r²SCAN+D3(BJ) gives a sheet of Hf2TaS3Se3 (R3) (1 layer) a mean distance to the nearest neighbour of 2.535 Å, a height between the outermost atoms of 3.060 Å and a lattice constant a of 6.230 Å.
HSE06 predicts that a substitutional Mo impurity at the Nb site in cubic double perovskite Sr2AlNbO6 (on 1 of 4 sublattice sites) (remark: doubtful: it includes the strain energy of another functional's geometry) has a substitution energy of 3.68 eV.
HSEsol+SOC predicts that monoclinic Au3Ag4In2 (100) (C2/m, no. 12) (8.8-Å-thick slab) (remark: doubtful: it includes the strain energy of another functional's geometry) has a surface energy of 1.10 J/m2.
r²SCAN gives monoclinic Cd2Zn2Se3Te (C2, no. 5) a lattice constant a of 13.27 Å, a lattice constant b of 6.029 Å, a lattice constant c of 6.037 Å and a β of the conventional cell of 116.5 °.